DFT results

Task: estimate the r2SCAN + SOC result for rhombohedral RbBiIn2Br6 (space group #146).
Answer: valence-band spin splitting 48 meV, magnitude of the conduction-band spin splitting 100 meV and spin-splitting coefficient αCB 0.40 eV Å